When Ni₂Rh₄TaW in Amm2, orthorhombic (periodic 1/1 multilayer) is calculated with PET-OMat-S (machine-learned potential), the Debye temperature Θ_D from the average sound velocity is 406.4 K.
When GaTa₃ in Cmcm, orthorhombic is calculated with PET-OMAD-S (machine-learned potential), the Debye temperature Θ_D from the average sound velocity is 278.0 K.
When RuTa₅ in Cmmm, orthorhombic is calculated with PET-MAD-S 1.6 (machine-learned potential), the Debye temperature Θ_D from the average sound velocity is 274.6 K.
When AgCuMgSnTe₄ in P222, orthorhombic (periodic 1/1 multilayer) is calculated with PET-MAD-S 1.6 (machine-learned potential), the Debye temperature Θ_D from the average sound velocity is 175.2 K.